DFT results

Within PBEsol ΔSCF on r²SCAN+rVV10 geometries, an N atom (in ClH7HfN3Si; bonded to 2 H and Hf; accepting an H bond from N) of the adsorbed product of the step Hf-N-H* + SiH2Cl2 → Hf-N-SiH2Cl* + HCl (earlier: HfCl4 binds at N-H and loses Cl as HCl, then NH3 replaces the grafted group's Cl with NH2, releasing HCl (three times)) on β-Si₃N₄ (0001) with surface densities of 6.0 nm⁻² for NH₂ and 6.0 nm⁻² for NH (coverage 0.67 per nm²) (remark: not checked against measurements; the product may have lower forms) is found to have an EB(N 1s) − EB(N 1s of N bonded to 3 H in gas-phase NH₃) of -4.21 eV.
Within HSE, a missing Si atom in sinoite (Si₂N₂O) (net spin 1 μB at charge -3 and 0 μB at charge -4) (remark: an unsure charge correction; such values missed their lab check) is found to have a lattice relaxation energy in charge state -3, starting from the relaxed structure of charge state -4 of 0.87 eV, an electron–phonon coupling strength (Huang–Rhys factor) in charge state -3, from the geometry of charge state -4 of 16, an effective harmonic phonon energy of the q = -3 potential energy curve in the -3/-4 configuration coordinate diagram of 44 meV, a lattice relaxation energy in charge state -4, starting from the relaxed structure of charge state -3 of 0.98 eV, an electron–phonon coupling strength (Huang–Rhys factor) in charge state -4, from the geometry of charge state -3 of 18 and an effective harmonic phonon energy of the q = -4 potential energy curve in the -3/-4 configuration coordinate diagram of 47 meV.
the aqueous equilibrium [NbO(OH)4(H2O)]⁻ + H3PO4 ⇌ [NbO(HPO4)(OH)2(H2O)]⁻ + 2 H2O (ligand, in any protonation state: phosphate) was studied in r²SCAN-D4/SMD//B3LYP-D4 with 12 explicit outer waters (remark: not checked against measurements, and ωB97M-V/SMD's mean absolute error on binding constants is 1.8 log units), where its decadic logarithm of Keq at 25 °C equals 2.6.
An ordered monolayer of the thiol C12H10S (R-SH → RS* + H*, R = biphenyl-4-yl, H* on a surface anion) on pristine (001) facet of monoclinic-phase HfO₂ (2.53 molecules per nm², 2 per cell) was studied in BEEF-vdW on rev-vdW-DF2 geometries (remark: not checked against measurements; includes a rearrangement of the surface), where its reaction energy per molecule relative to the uncoated surface and gas-phase molecules (negative = favorable) equals -1.65 eV.
RuCp2 adsorbed on α-cristobalite SiO2(101) with 4.9 F per nm² (coverage 0.61 per nm², intact) was studied in RPBE-D3//r²SCAN+rVV10 (remark: not checked against measurements), where its adsorption energy, defined as E(adsorbate/surface) − E(surface) − E(free adsorbate) equals -0.41 eV.
An O atom (bonded to 2 In and 1 Ga; 3.40 Å from the defect) at an O vacancy holding one H (charge +1; as H on metal; the missing O was bonded to 2 In and 1 Ga; nearest metals In at 2.1 Å, In at 2.1 Å, Ga at 2.8 Å, Zn at 3.7 Å and Ga at 3.9 Å) in amorphous oxide with a metal composition of In:Ga:Zn = 2:1:1 was studied in LAK on r²SCAN geometries (remark: such values missed their lab check; a learned potential made the glass; includes a lasting rearrangement of the glass), where its ¹⁷O quadrupole coupling C_Q (eQV_zz/h) equals 4.35 MHz.
Within HSE06 + Boltzmann transport with a constant mean free path, the yttrium molybdenum silicide Y₂Mo₃Si₄ (space group #14) (r2SCAN structure, axes c < a < b) (remark: not checked against measurements) is found to have a relative resistivity change in a transverse magnetic field (orbital effect, averaged over three axes, B times mean free path of 100 T nm) of 4.6 %, a relative resistivity change in a transverse magnetic field (orbital effect, averaged over three axes, B times mean free path of 1000 T nm) of 130 %, a three-axis-averaged longitudinal orbital magnetoresistance at Bλ = 100 T·nm of 2.7 % and a three-axis-averaged longitudinal orbital magnetoresistance at Bλ = 1000 T·nm of 34 %.
Within r²SCAN, an O atom (bonded to 2 In, 1 Ga and 1 Zn at 1.84 to 2.23 Å) in amorphous oxide with a metal composition of In:Ga:Zn = 4:2:3 (defect-free, quenched sample 6) (remark: such values missed their lab check; a learned potential made the glass) is found to have a ¹⁷O quadrupole coupling C_Q (eQV_zz/h) of -3.31 MHz and an electric field gradient asymmetry parameter of 0.69.
Within r²SCAN, brittle cleavage parallel to the (110) crystallographic plane of gallium antimonide GaSb (space group #216) (cut between atomic planes 2.17 Å apart, with Ga and Sb outermost on both sides) (remark: on a k-mesh that may miss the band edges) is found to have a theoretical band gap at a rigid opening of 1.05 Å of 0.12 eV, a theoretical band gap at a rigid opening of 1.4 Å of 0.09 eV, a theoretical band gap at a rigid opening of 1.9 Å of 0.00 eV, a theoretical band gap at a rigid opening of 2.6 Å of 0.00 eV and a theoretical band gap at a rigid opening of 3.6 Å of 0.00 eV.
Within r²SCAN+rVV10, a freestanding (110)-oriented film of rocksalt ZnO (Fm-3m, 3 cation layers thick) (bare) (remark: not checked against measurements; it may have no barrier to the lower form; only metastable) is found to have an effective coordination number in cation layer 1 from the surface, averaged over both faces of 4.0 and an effective coordination number in cation layer 2 from the surface, averaged over both faces of 6.0.
Au replacing In in c-In₂O₃ (on the 8a site with 6 O neighbours at a mean 2.18 Å) was studied in HSE (remark: this charge state isn't settled), where its r_min(Au–O), charge state q = +2 equals 2.01 Å, its Au displacement from the ideal lattice site, charge state +2 equals 0.01 Å, its r_min(Au–O), charge state q = +1 equals 2.03 Å, its Au displacement from the ideal lattice site, charge state +1 equals 0.00 Å, its r_min(Au–O), charge state q = 0 equals 2.03 Å and its Au displacement from the ideal lattice site, charge state 0 equals 0.00 Å.
the GaAs(110)-supported Ni_2 cluster (bare support) (lowest form found, including any reaction with the surface) was studied in HSE06+D3(BJ)//r²SCAN+rVV10 (remark: the same calculation in r2SCAN+rVV10 missed its lab check; an atom lies within the surface; it reacts with the surface, and a lower structure may well be missing), where its binding energy per atom relative to isolated adatoms (positive = bound) equals -0.04 eV and its average binding energy per atom of the supported cluster, free-atom reference (positive = bound) equals 2.88 eV.
Within r²SCAN, Nb at a Σ = 13 (510)[001] symmetric tilt GB in body-centred cubic Mo (most stable site, one solute atom per 0.76 nm²) is found to have a r_min(Nb–Mo) measured from the solute of 2.93 Å, a Bader charge of the niobium solute of 0.78 e and a Voronoi volume VV of solute Nb of 19.4 Å3.
The reaction MoCl5 → MoCl4* + Cl* at a full inhibitor layer of butylphosphonic acid (bound by BuPO3H2 + OH* → PC4H10O3* + H2O; 5.4 per nm²) on a-Al₂O₃ with a surface OH coverage of 7.2 per nm² (1.11 nm² cell) was studied in r²SCAN+rVV10 (remark: not checked against measurements; from a constrained structure, not a true saddle; one patch of a glass that a learned potential made; the reference layer relaxed to a lower form; the slab has a lower form), where its apparent activation energy relative to the separated reactants equals 9.08 eV, its activation energy from the adsorbed state equals 9.60 eV and its change in transition-state energy due to the inhibitor (inhibited − uninhibited, most favorable site on each) equals 10.84 eV.
Within r²SCAN, a free-standing [001] NW (diameter 0.55 nm) of titanium silicide TiSi₂ (space group #63) (6 atoms per repeat, as Ti2Si4) (remark: magnetic here, unlike the bulk, perhaps spuriously) is found to have a g(EF), electronic density of states per atom at the Fermi level of 0.512 states/(eV atom).
HfO₂ in the tetragonal P42/nmc structure with In replacing 12.5% of the cations, charge-balanced by vacancies on 3.12% of the O sites (stress-free, one quasi-random Hf28In4O62 cell) was studied in r²SCAN+rVV10 (remark: not checked against measurements; the tetragonal cell is distorted, and is tetragonal only on average), where its theoretical electronic band gap (counting any defect levels) equals 4.1 eV.